Calculated properties

[DFT (r2SCAN)] IrSi2Th (Cmcm): ΔHf = -1.1 eV atom⁻¹
[time-dependent LDA] Mo2BC (Cmcm): main peak position of the TDDFT energy-loss function = 26.6 eV
[r2SCAN+rVV10] Lu2MgPo4 (P2/m): V/N = 33 Å³/atom
[vdW-DF-cx] ClNbS (F-43m): net magnetic moment μ = 0.0 μ_B/atom